{"compound": "Pd2Al3Sn", "space_group": "Pn-3m", "method": "HSE", "density of states within about 0.4 eV of the Fermi level [states/eV per atom]": 0.303, "shear modulus (Hill average) [GPa]": 39.10, "Young's modulus (Hill average) [GPa]": 105.4, "highest zone-centre vibration of the computed cell [cm⁻¹]": 265.4, "Poisson's ratio (Hill average)": 0.348, "longitudinal speed of sound in a polycrystal [km/s]": 5.197}
{"compound": "L10 IrMn", "space_group": "P4/mmm", "system": "+1.5% uniaxial strain along [001]", "method": "vdW-DF-C09", "magnetic moment [μB/atom]": 0.0}
{"compound": "Ir2ZnGe", "space_group": "#123", "method": "GGA-PBEsol", "lowest optical phonon at the zone centre (negative if imaginary) [cm⁻¹]": 84.08, "resistivity from phonons at 300 K (in the basal plane) [μΩ cm]": 9.989, "resistivity from phonons at 300 K (along c) [μΩ cm]": 13.21, "electron-phonon coupling constant λ": 0.190, "electrons' mean free path at 300 K [nm]": 20.17}
{"compound": "Pb5C2Ge3", "space_group": "Cm", "method": "r²SCAN", "remark": "without LO-TO splitting", "highest zone-center phonon [cm-1]": 473}
{"compound": "K2ThBr6", "space_group": "P-31m", "method": "HSE06+D3(BJ)", "volume [Å³/atom]": 38}
{"compound": "Zn2STe", "space_group": "#115", "system": "+1.6% uniaxial strain along [001]", "method": "DD-PBE0", "computed smallest direct gap [eV]": 1.730}
{"compound": "In2AlGaP3As", "space_group": "#8", "system": "-1% biaxial strain in the (010) plane", "method": "r²SCAN", "lowest optical phonon at the zone centre (negative if imaginary) [cm⁻¹]": 66.37, "mean electronic relative permittivity": 9.301, "long-wavelength refractive index (mean over directions)": 3.050}
{"compound": "Li2SrSnTe2Se2", "space_group": "#42", "method": "MACE-MPA-0 (machine-learned potential)", "bulk modulus [GPa]": 26}
{"compound": "Cs3TlF4", "space_group": "#160", "system": "-2% biaxial strain in the (0001) plane", "method": "PET-MAD-S 1.6 (machine-learned potential)", "volume [Å³/atom]": 26}
{"compound": "IrCuGaAl", "space_group": "#67", "method": "GGA-PBEsol", "elastic Debye temperature [K]": 399.8}
{"compound": "sodium zinc arsenate", "space_group": "#82", "system": "-1% uniaxial strain along [100]", "method": "GGA-PBEsol", "computed smallest direct gap [eV]": 3.275}
{"compound": "LaGaOSe2", "space_group": "#57", "method": "HSE", "bulk modulus [GPa]": 74}
{"compound": "HgZnS2", "space_group": "P3m1", "method": "GW (G0W0@PBE)", "computed band gap [eV]": 1.1}
{"compound": "BaTa2F6", "space_group": "P-31m", "system": "on the lattice of BaV2F6", "method": "GGA-PBEsol", "remark": "without LO-TO splitting", "highest zone-center phonon [cm-1]": 441}
{"compound": "KNaSn2Cl6", "space_group": "#146", "method": "r²SCAN", "hole mass (harmonic mean over directions) [m_e]": 1.229}
{"compound": "Mg4Sb2O", "space_group": "#139", "method": "r²SCAN", "lowest optical phonon at the zone centre (negative if imaginary) [cm⁻¹]": 90.93}